Simulation summary

Q: What does MGGAC give for the Al12Ni (001) surface (Im-3, No. 204) (11.2 Å thick)?
A: The WF is 4.14 eV.

Task: estimate the DFT-PBEsol result for a slab model of the (110) surface of CuAgLa2 (≈8 Å thick, Ag → Au substitution at the outermost Ag sites).
Answer: WF 2.97 eV

Q: What does optB88-vdW give for the Ru2V5 (100) surface (C2/m, No. 12) (13.9 Å thick)?
A: The WF is 4.22 eV.

Q: What does DFT-r2SCAN give for the CsCl-type TlSm (110) surface (5.5 Å thick)?
A: The WF is 2.99 eV.

Q: What does DFT-HSE06 give for a neutral vacancy on the Y sublattice (VY) (13-fold site) in a sheet of Y2OBr2 (20 atoms per supercell) (remark: doubtful)?
A: The WF is 4.16 eV.

Q: What does DFT-r2SCAN give for the B20 AlPd (110) surface (13.7 Å thick)?
A: The WF is 4.61 eV.

Task: estimate the DFT-HSE06 result for the GaNi2La2 (100) surface (Cmmm, No. 65) (7.9 Å thick).
Answer: WF 2.81 eV

Task: estimate the HISS result for the (11-20) surface of HfTaCN (R-3m) (4.8 Å film).
Answer: WF 3.61 eV

Task: estimate the DFT-HSE06 result for a slab model of the (110) surface of GaCoSc2 (~9 Å thick) (remark: not the ground state; doubtful).
Answer: WF 3.74 eV

Task: estimate the vdW-DF-C09 result for the La2Sr (10-11) surface (P-3m1, No. 164) (15.5 Å thick).
Answer: WF 1.68 eV

Q: What does DFT-r2SCAN give for the Al2Ir3Mo (110) surface (P4/mmm, No. 123) (4.1 Å thick)?
A: The WF is 4.92 eV.

Task: estimate the DFT-r2SCAN result for the ScLaSe2 (11-20) surface (R-3m, No. 166) (11.9 Å thick).
Answer: WF 2.55 eV

Task: estimate the HISS result for the SnIn2Ti5 (100) surface (I4/mmm, No. 139) (8.3 Å thick).
Answer: WF 4.30 eV

Task: estimate the DFT-r2SCAN result for the (311) surface of Pt (Fm-3m) (4.7 Å film).
Answer: WF 5.86 eV
As measured, Pt (fcc, Fm-3m) has a work function of 5.32 eV.

Q: What does DFT (LDA) give for As substituting for S in a sheet of TiSSe (1 in 12)?
A: The WF is 5.75 eV.

Task: estimate the DFT-PBEsol result for the YLaBC2 (100) surface (I4mm, No. 107) (11.2 Å thick) (remark: doubtful: the cells may differ in a second way, such as a distortion that only some of them made, so their differences needn't come from the stated change).
Answer: WF 3.55 eV

Task: estimate the vdW-DF-cx result for a slab model of the (0001) surface of Cu2IrMg4 (around 14 Å in thickness, indices relative to the ordered structure's axes, outermost Mg exchanged for Al).
Answer: WF 4.49 eV

Q: What does HSEsol give for the NiNbGe (001) surface (I4/mmm, No. 139) (6.4 Å thick) (remark: doubtful)?
A: The WF is 3.93 eV.

Q: What does HSE12 give for a (10-10) film of Zr2NiZn3 (about 9 Å thick (on the ordered crystal's own axes), with Ag for the outermost Zn) (remark: doubtful)?
A: The WF is 3.66 eV.

Q: What does BEEF-vdW give for the (10-10) surface of Pd2Bi (P-62m) (20.0 Å film)?
A: The WF is 4.57 eV.

Q: What does DFT-PBEsol give for the (101) surface of Sc3Ru2Ga (P4/mmm) (12.2 Å film)?
A: The WF is 3.80 eV.

Q: What does DFT-PBEsol give for the (110) surface of AgCu2Zn3 (P4/mmm) (6.0 Å film)?
A: The WF is 4.61 eV.

Task: estimate the DFT-PBEsol result for the Zn2Ca3Ge4 (010) surface (C2/m, No. 12) (8.4 Å thick).
Answer: WF 3.47 eV

Q: What does DFT-r2SCAN give for the (110) surface of TaV2Ru (F-43m) (6.5 Å film)?
A: The WF is 4.68 eV.